First-principles data

| formula | space group | system | functional | result | lab value |
|---|---|---|---|---|---|
| Ba₃Mn₂S₆ | #139 | (100)-layered antiferromagnetic order | r2SCAN | density of states within about 0.4 eV of the Fermi level 0.317 states/eV per atom; largest spin moment on one atom 3.752 μB | - |
| L21 Co₂FeGa | - | at a pressure of 1.5 GPa | r2SCAN | net magnetic moment 1.28 μB/atom | Co2FeGa (Fm-3m) at ambient pressure: saturation moment per atom = 1.29 μB |
| AgAu₂Cu₂In | #187 | - | LDA | reflectance at 589 nm 45.06 %; refractive index at 589 nm 2.125; extinction coefficient at 589 nm 2.389; refractive index at 193 nm 1.431; extinction coefficient at 193 nm 1.594 | - |
| InNb₂Ti | #131 | - | LDA | density of states within about 0.2 eV of the Fermi level 1.452 states/eV per atom | - |
| orthorhombic MgN₂Si | - | +0.8% [001] uniaxial strain | HSE06 | theoretical band gap 5.56 eV | unstrained MgN2Si (Pna21): band gap = 5.6 eV (X-ray emission and absorption) |
| Co₆MoNb | #123 | - | r2SCAN | volume 11.8 Å³/atom | - |
| NbSSe₃Ta | #164 | at a pressure of 8 GPa | HSE06+D3(BJ) | theoretical band gap 0.00 eV | - |
| CaCdMo₂O₈ | #82 | - | r2SCAN | density 5.128 g/cm³; mean distance to the nearest neighbour 1.889 Å; lattice constant a 5.206 Å; lattice constant c 11.29 Å; mean distance from the Cd site to its 8 nearest neighbours 2.428 Å | - |